Computed values

tetragonal NaNbO3 (P4/mbm), -1% biaxial strain in the (100) plane
functional: GGA-PBEsol
remark: doubtful
directional harmonic mean hole mass ⟨1/mh*⟩⁻¹: 1.620 m_0

cesium lead tin chloride Cs2PbSnCl6 (P4/mmm)
functional: GGA-PBE
directional harmonic mean hole mass ⟨1/mh*⟩⁻¹: 0.164 m_0
Hill-averaged shear modulus GH: 9.57 GPa
E_Hill: 25.16 GPa
C11: 49.95 GPa
C12: 8.84 GPa

GaAl3P3As (Cm), +2% biaxial strain in the (001) plane, other dimensions held
functional: GGA-PBE
directional harmonic mean hole mass ⟨1/mh*⟩⁻¹: 0.261 m_0

magnesium phosphide Mg3P2 (P-3m1)
functional: DFT-LDA
directional harmonic mean hole mass ⟨1/mh*⟩⁻¹: 0.301 m_0

HfSnS2Se2 (P3m1), -4.5% biaxial strain in the (0001) plane, other dimensions held
functional: GLLB-SC
directional harmonic mean hole mass ⟨1/mh*⟩⁻¹: 0.394 m_0

SnC (P63mc)
functional: r2SCAN meta-GGA
directional harmonic mean hole mass ⟨1/mh*⟩⁻¹: 0.214 m_0

ordered W0.5Mo0.5S1.5Se0.5 (Cm), -0.75% equibiaxial strain in (100)
functional: r2SCAN+rVV10
directional harmonic mean hole mass ⟨1/mh*⟩⁻¹: 0.794 m_0

ordered ZnSe0.5S0.25Te0.25 (Pm), +0.75% equibiaxial strain in (010)
functional: GGA-PBE
directional harmonic mean hole mass ⟨1/mh*⟩⁻¹: 0.244 m_0

zinc-blende ZnTe
functional: DFT-LDA
directional harmonic mean hole mass ⟨1/mh*⟩⁻¹: 0.183 m_0
observed: hole mass = 0.68 m_e (zincblende, 300 K)

ordered Cd0.6Zn0.4S0.6Se0.4 (R3m)
functional: GGA-PBEsol
directional harmonic mean hole mass ⟨1/mh*⟩⁻¹: 0.247 m_0

ordered Si0.5Ge2.5N4 (Pm), +1.5% equibiaxial strain in (010)
functional: DFT-LDA
remark: doubtful
directional harmonic mean hole mass ⟨1/mh*⟩⁻¹: 4.030 m_0

wurtzite BN, ε_[1-100] = -2.4%, uniaxial
functional: GGA-PBEsol
directional harmonic mean hole mass ⟨1/mh*⟩⁻¹: 0.676 m_0